Simulation summary

Within SevenNet-l3i5 (machine-learned potential), Ni<sub>3</sub>Au<sub>6</sub>Sn<sub>2</sub>Bi (P3m1) (remark: without LO-TO splitting) is found to have a maximum zone-center phonon frequency (no LO-TO splitting) of 198 1/cm.
Within PET-OMAD-S (machine-learned potential), Rb3KIn4As4H4 (R3m) (remark: without LO-TO splitting) is found to have a maximum zone-center phonon frequency (no LO-TO splitting) of 1402 1/cm.
Sc<sub>2</sub>CrCo<sub>3</sub> (R-3m) was studied in GGA-PBEsol (remark: without LO-TO splitting), where its maximum zone-center phonon frequency (no LO-TO splitting) equals 329 1/cm.
Sc<sub>3</sub>B<sub>2</sub>N<sub>5</sub> (I-4m2) was studied in PET-MAD-S 1.6 (machine-learned potential) (remark: without LO-TO splitting), where its maximum zone-center phonon frequency (no LO-TO splitting) equals 974 1/cm.
Co4Cu3Al (Cm) was studied in EAM (force field) (remark: without LO-TO splitting), where its maximum zone-center phonon frequency (no LO-TO splitting) equals 332 1/cm.
RhCo<sub>7</sub> (P-6m2) was studied in GGA-PBEsol (remark: without LO-TO splitting), where its maximum zone-center phonon frequency (no LO-TO splitting) equals 292 1/cm.
Within SevenNet-0 (machine-learned potential), Mg<sub>4</sub>RuCu<sub>3</sub> (P4/mmm) (remark: without LO-TO splitting) is found to have a maximum zone-center phonon frequency (no LO-TO splitting) of 296 1/cm.
AgTlO2 (R-3m) was studied in GGA-PBEsol (remark: without LO-TO splitting), where its maximum zone-center phonon frequency (no LO-TO splitting) equals 532 1/cm.
Within MACE-MPA-0 (machine-learned potential), PtAg<sub>4</sub>In (P-6m2) (remark: without LO-TO splitting) is found to have a maximum zone-center phonon frequency (no LO-TO splitting) of 163 1/cm.
Within PET-MAD-S 1.6+D3(BJ) (machine-learned potential), As4Se2S3 (C2/c) (remark: without LO-TO splitting) is found to have a maximum zone-center phonon frequency (no LO-TO splitting) of 375 1/cm.
W<sub>2</sub>MoNi (Fm-3m) was studied in EAM (force field) (remark: without LO-TO splitting), where its maximum zone-center phonon frequency (no LO-TO splitting) equals 214 1/cm.
Ag<sub>5</sub>Au<sub>3</sub> (P2/m) was studied in GGA-PBEsol (remark: without LO-TO splitting), where its maximum zone-center phonon frequency (no LO-TO splitting) equals 168 1/cm.